We ran r²SCAN on a Ga atom (bonded to 5 O; to 6 O without the defect; 2.52 Å from the defect) at interstitial H (charge +1; as a hydroxyl; nearest metals Ga at 2.5 Å, Ga at 2.5 Å, Ga at 2.7 Å, Ga at 2.7 Å and Ga at 2.8 Å) in amorphous In-Ga-Zn oxide (In:Ga:Zn = 1:4:1) (remark: not checked against measurements; a learned potential made the glass; without the cell's charged background, about 0.2 eV higher per unit of positive charge; with the core hole its sign may differ) and found that its initial-state contribution to the Ga 1s binding energy shift from the average over Ga atoms in the defect-free film is 0.07 eV and its initial-state ΔBE(Ga 1s) vs. the same atom without the defect is 0.30 eV.
We ran PBE0-D3(BJ)/SMD//B3LYP-D4 with no outer waters on the reaction [Ru(H₂O)₆]³⁺ + C₄H₄O₅²⁻ ⇌ [Ru(C₄H₄O₅)(H₂O)₄]⁺ + 2 H₂O in aqueous solution (ligand, in any protonation state: L-malate) (remark: the same calculation in ωB97M-V/SMD missed its lab check; the method's mean absolute error on like measurements is 8.8 log units) and found that its lg K for complex formation at 25 °C is 29.6.